First-principles data

Formula, Symmetry, System, Theory, Remark, Result
InGa3Al2As2Sb4, C2, -, LDA, doubtful: it includes the strain energy of another functional's geometry, formation energy 0.0 eV/atom
monoclinic Cu2GeS3(010) surface, -, film thickness 16.7 Å, PW91, -, ionization potential 5.1 eV
HfSiC2(11-20) surface, R3m, film thickness 9.8 Å, PBE, -, electron affinity 2.9 eV
CrFeB4, P-6m2, "Co_{Fe} defect, 1-in-4 replacement", PBEsol, -, substitution energy 0.4 eV
ordered MoS1.5Te0.5, P3m1, "Nb_{Mo} defect (next to 6 S), 1-in-8 replacement", r2SCAN+rVV10, -, calculated widest gap near the Fermi level 0.383 eV; calculated gap between filled and empty levels 0.000 eV
Ga2AlP2As, P3m1, "Ge_{Al} defect, 1-in-4 replacement", MACE-MPA-0 (machine-learned potential), -, substitution energy 1.1 eV
SiGeO4, C2221, -, MACE-MPA-0 (machine-learned potential), -, volume 16 Å³/atom
HfSiSe, P4/nmm, "H_{i}^{×} defect, 24-atom simulation cell, with respect to the elemental phases", optB88-vdW, doubtful: it includes the strain energy of another functional's geometry, formation energy 0.9 eV
Ni2B, I4/mcm, "H_{i}^{×} defect, 24-atom supercell", PW91, -, density of states within about 0.4 eV of the Fermi level 0.570 states/eV per atom
AuCuIn2O4, C2/m, "(010) surface, 6.6 Å film", PBE+D3(BJ), -, ionization potential 4.6 eV
FePtNi, P3m1, -, PBEsol, -, volume 13 Å³/atom
ordered W0.5Mo0.5Te2, Cm, "sheet, 2-layer slab", optB88-vdW, doubtful, ionization potential 4.2 eV
YB2C2, C2/m, "N substituting for B, 1 in 12", PBE, -, density of states within about 0.4 eV of the Fermi level 0.176 states/eV per atom
BaSrHfZrO6, P2/m, -, SevenNet-l3i5 (machine-learned potential), doubtful: the cell and its end members may not have kept one structure, energy of mixing from BaSrZr2O6 and BaSrHf2O6 in the Cmmm structure 0.869 meV/atom
InGa2N3, P6_3mc, -, PBEsol, -, calculated widest gap near the Fermi level 0.554 eV; calculated gap between filled and empty levels 0.554 eV
ScVC2, R-3m, "(10-10) surface, 4.4 Å film", PBE, -, mean distance to the nearest neighbour 1.906 Å; distance between the film's outermost nuclei 3.850 Å; shortest distance between two atoms 1.562 Å